| formula | symmetry | system | functional | remark | ¹⁷⁷Hf isotropic hyperfine parameter a_iso [MHz] | ¹⁷⁷Hf dipolar HFC A_dip (A∥ = A_iso + 2A_dip) [MHz] |
|---|---|---|---|---|---|---|
| monoclinic HfO2 | P21/c | Sc on Hf's site next to a vacancy of O, charge +2, spin 1/2, on the O site with 3 Hf at a mean 2.08 Å, about C1 symmetry, nucleus: Hf with 7 O at 2.04 to 2.26 Å, 4.61 Å from the atom with the most spin | r2SCAN on HSE06 geometries | the isotropic part lacks core polarization | 2.96 | 1.32 |